DFT results

1. TS1 (Sc(OH)₂(H₂O)-NHSc(OH)₂(H₂O) + HF, Sc–N cleavage, ScN cluster model, aq.), 3 further explicit waters, etchant at 1 mol/L, a path on which the metal first binds the new group; at this point: Sc-F forms: ωB97M-V/SMD//B3LYP-D4 Sc-N Wiberg bond order (bond to the leaving group) 0.46, intrinsic atomic orbital charge on the central Sc 1.40 e, intrinsic atomic orbital charge on the leaving N -1.01 e, Sc-F Wiberg bond order (forming bond) 0.07
2. the second intermediate in the aqueous cleavage of the Sc-N bond of Sc(OH)2(H2O)-NHSc(OH)2(H2O) (a cluster model of ScN) by H2O2 (keeping its O-O bond), 3 further explicit waters, etchant at 1 mol/L, a path on which the metal first binds the new group; at this point: with the bond whole and a new group other than water on the metal: ωB97M-V/SMD//B3LYP-D4 Sc-N Wiberg bond order (bond to the leaving group) 0.45, intrinsic atomic orbital charge on the central Sc 1.36 e, intrinsic atomic orbital charge on the leaving N -1.01 e